First-principles data

Compound & System & Method & Mo-C bond length (bond that breaks during the reaction) [Å] & MBO(Mo–C) for the bond broken during the reaction & Ge-H bond length (bond that breaks during the reaction) [Å] & MBO(Ge–H) for the bond broken during the reaction & Mo–H separation for the bond created by the reaction [Å] & Bond order (Mayer) of the Mo–H bond formed on going from reactants to products \\
\hline
the transition state of the gas-phase ligand exchange Mo(CH2CHCH2)Cp(CO)2 + GeH4 → MoHCp(CO)2 + GeH3CH2CHCH2 & singlet path, step 1 of 2 & ωB97X-D3(BJ) & 2.23 & 1.05 & 1.54 & 0.89 & 2.65 & 0.07 \\